Simulation summary

r2SCAN run on Hf4Zr8AgAu3 [No. 139] finished: N(E) within ~0.4 eV of EF = 0.820 states/eV per atom, alloy formation enthalpy from the P4/mmm parent compounds HfZr2Ag and HfZr2Au = -1.373 meV atom⁻¹
LDA run on ScNi4Ga [No. 216], neutral Ga vacancy, 24-atom supercell, elemental reference states (remark: doubtful: it includes the strain energy of another functional's geometry) finished: formation energy = 2.44 eV
HSE06 run on Sr2Au4Al3Ge [No. 115] finished: N(E) within ~0.4 eV of EF = 0.348 states/eV per atom
r2SCAN run on HfVGa, (100) thin film, approximately 9 Å thick, indexed in the unit cell of the ordered structure finished: N(E) within ~0.2 eV of EF = 0.956 states/eV per atom
r2SCAN run on V2Sn (110) [No. 139], 4.6 Å slab finished: average distance from each atom to its closest neighbor = 2.445 Å, height difference between the highest and lowest nuclei in the film = 3.100 Å, minimum interatomic distance = 2.237 Å
PBEsol+DMFT run on Ca2NiZn7 [C222], Au substituting for Zn (site 2 of 5), 1 in 21 finished: largest long-lived d-shell local moment in the paramagnetic state = 0.059 μB, largest instantaneous d-shell magnetic moment = 0.870 μB
r2SCAN run on HgGa4Sb4Se [R3m] finished: cell length a = 4.342 Å, c-axis length = 53.19 Å
mBEEF run on Ba2CdB2O6 (100) [No. 12], 8.5 Å slab finished: IP = 4.49 eV